DFT results

Compound  Space group  System  Theory  Remark  Surface energy σ [J/m^2]
Ta₂W  P4/mmm, tetragonal  (110) slab, 6.9 Å thick film  r2SCAN+rVV10  doubtful: it includes the strain energy of another functional's geometry  3.2
Ga2PAs  P3m1  (11-20) surface, 5.9 Å film  LDA  doubtful: it includes the strain energy of another functional's geometry  0.9
La₂GaAlO₆  I4/m, tetragonal  (100) slab, 10.8 Å thick film  LDA  doubtful: it includes the strain energy of another functional's geometry  1.4
Zr3TiN2  Amm2  (010) surface, 11.5 Å film  GGA-PBEsol  doubtful: it includes the strain energy of another functional's geometry  2.5
CsCl-type RhAl  -  (110) slab, 12.7 Å thick film  GGA-PBE  -  1.8
columbite-type SnO₂  -  (001) slab, 13.1 Å thick film  SevenNet-0 (machine-learned potential)  -  1.3
GaAl₂SbAs₂  P3m1, trigonal  (11-20) slab, 8.4 Å thick film  PET-MAD-S 1.6 (machine-learned potential)  -  0.7
PdCrSb2  P-3m1  (10-10) surface, 3.5 Å film  SevenNet-0 (machine-learned potential)  -  0.6